dried amorphous SiO2, with strained, exposed Si and 1.4 free OH per nm², reaction O-H* + SnCl4 → O-SnCl3* + HCl, 1.45 nm² cell, gas at 10 Pa by transition-state theory on ωB97M-V//r2SCAN+rVV10 (remark: r2SCAN+rVV10 missed its lab check on sticking probabilities; one patch of a glass that a learned potential made; the slab has a lower form; with estimated vibrations) => log10 of the net rate per site in s⁻¹, ignoring competing reactions (150 °C) -4.0, log10 of the net rate per site in s⁻¹, ignoring competing reactions (250 °C) -3.2, log10 of the net rate per site in s⁻¹, ignoring competing reactions (350 °C) -2.7, log10 of the net rate per site in s⁻¹, ignoring competing reactions (450 °C) -2.2
wurtzite BeO, Hf_Be defect by HSE06 => emission width at 300 K (hole capture at charge +1) 0.82 eV
gaseous MoH(CH3O)Cp(CO)(NO) by ωB97X-D3(BJ) => dipole moment 2.86 D
SiF4 on the Ge(100)-(2×1):Cl surface, one Cl on every dimer atom, adsorbed as the whole molecule, 0.78 per square nanometre by r2SCAN+rVV10 => deformation energy of the surface 0.09 eV, deformation energy of the adsorbate 0.00 eV, interaction energy of the deformed adsorbate and surface -0.32 eV, nonlocal dispersion term of the adsorption energy -0.21 eV, zero-point energy change on adsorption 0.02 eV, highest harmonic wavenumber of the adsorbate 1024 cm-1
rhombohedral ZnInGaO4 (R3m), Fe_i defect, ordered configuration, +3 charge state, 5 unpaired spins by HSE06 => distance from Fe to O (the nearest O) 1.95 Å, stretching force constant between Fe and O (the nearest O) 6.1 eV/Å², distance from Fe to O (the 2nd to 3rd nearest O) 1.96 Å, stretching force constant between Fe and O (the 2nd to 3rd nearest O) 5.6 eV/Å², distance from Fe to O (the 4th nearest O) 2.22 Å, stretching force constant between Fe and O (the 4th nearest O) -1.1 eV/Å²
4H-SiC (P63mc), F on C's site next to N on C's site, 4H polytype, charge +1, spin 1/2, on the hexagonal site of C and the quasi-cubic site of C, about C1 symmetry, nucleus: Si with 3 C at 1.86 to 1.90 Å, with the most spin by HSE06 (remark: this charge is never the stable one; the isotropic part lacks core polarization) => principal ²⁹Si hyperfine value (smallest in size) -354 MHz, principal ²⁹Si hyperfine value (middle in size) -357 MHz, principal ²⁹Si hyperfine value (largest in size) -515 MHz
amorphous multicomponent oxide with In, Ga and Zn cations in a mole ratio of 2:1:2, O atom (bonded to 4 In and 1 Zn at 1.99 to 2.63 Å), undefected host, quenched structure no. 2 by r2SCAN (remark: such values missed their lab check; a learned potential made the glass; the sign means little, as η is near 1) => quadrupole coupling C_Q of ¹⁷O 1.34 MHz, field-gradient asymmetry η 0.99
amorphous Al2O3 with 7.2 OH per nm², reaction AlMe3 → AlMe2* + Me* (AlMe3 = trimethylaluminium) at a full inhibitor layer of aniline (bound by aniline + OH* → C6H6N* + H2O; 4.5 per nm²), 1.11 nm² cell, gas at 10 Pa by transition-state theory on optB88-vdW//r2SCAN+rVV10 (remark: not checked against measurements; from a constrained structure, not a true saddle; one patch of a glass that a learned potential made; the slab has a lower form; with estimated vibrations) => log10 of the rate constant of the reaction from the adsorbed state in s⁻¹ (250 °C) -7.2
Ta(CH3O)(NH)* → Ta(NH)* + CH3O* on the N-terminated ε-TaN(10-11) surface by r2SCAN+rVV10//rev-vdW-DF2 (remark: the same calculation in rev-vdW-DF2 missed its lab check) => activation barrier from the adsorbed reactant 1.02 eV
gaseous W(CO)5(N2), name: pentacarbonyl(dinitrogen)tungsten by ωB97M-V//ωB97X-D3(BJ) => C 2p share of the extra electron's orbital in the fragmented anion 46 %, W 5d share of the extra electron's orbital in the fragmented anion 20 %, O 2p share of the extra electron's orbital in the fragmented anion 19 %, W 6s share of the extra electron's orbital in the fragmented anion 4 %, share of the extra electron's orbital in the fragmented anion that lies outside the free atoms' occupied shells 7 %, root-mean-square radius of the extra electron's orbital in the fragmented anion 2.2 Å
otherwise Br-terminated Si(001)-(2×1), reaction SiH2Cl2(g) → SiH2Cl* + Cl* (dissociative adsorption) at the two atoms of one dimer (bare Si and bare Si), surface supercell of 2.36 nm² by r2SCAN+rVV10 (remark: not checked against measurements) => adsorption energy before reaction (negative if bound) -0.65 eV, reaction energy (from the separated reactants to the product) -2.19 eV
EtI adsorbed on Ru(0001), with a quarter layer of O in hcp hollows (2×2), adsorbed as the whole molecule, 0.99 per square nanometre by r2SCAN+rVV10 => net Bader charge on the adsorbate 0.19 e, work function change on adsorption -1.02 eV
electron ionization of gaseous Ga(SiH3)2 with neutral loss of Ga(SiH3) to leave SiH3⁺ and 2 free electrons by ωB97M-V//ωB97X-D3(BJ) (remark: not checked against measurements) => thermochemical threshold energy at 0 K 9.41 eV
thin melt-quenched SiC film on fcc Cu(110), layer areal density 44 atoms/nm², average of 2 samples, 108 Å² in-plane cell by r2SCAN + Boltzmann transport (remark: this method missed its lab check; a learned potential made the layer) => diffuseness 1 - p of electron scattering (share of drift momentum lost, 0 if specular) 0.983, added resistivity times thickness per surface of a thick film (averaged over current directions) 12.92 μΩ cm nm, added resistivity times thickness per surface of a thick film (current along [1-10]) 13.42 μΩ cm nm, added resistivity times thickness per surface of a thick film (current along [001]) 12.43 μΩ cm nm
zinc-blende GaAs (F-43m), Ge_Ga defect, q = +1, defect density 1×10²⁰ cm⁻³, without phonon-carrier scattering by HSE06 (partly with r2SCAN force constants) + T-matrix and Boltzmann transport (remark: the same calculation in r2SCAN missed its lab check on dopants that give free carriers; the defect's scattering is probably a little low) => mean phonon-defect scattering rate (0.5 THz) 0.00094 ns⁻¹, mean phonon-defect scattering rate (1 THz) 0.017 ns⁻¹, mean phonon-defect scattering rate (1.5 THz) 0.14 ns⁻¹, mean phonon-defect scattering rate (2 THz) 1.9 ns⁻¹, mean phonon-defect scattering rate (3 THz) 5.7 ns⁻¹, mean phonon-defect scattering rate (4 THz) 0.82 ns⁻¹
triclinic Cu2Mo3Se4 (P-1), r2SCAN-relaxed structure, a < b < c by r2SCAN + SOC => mean Fermi velocity 1.53 ×10⁵ m/s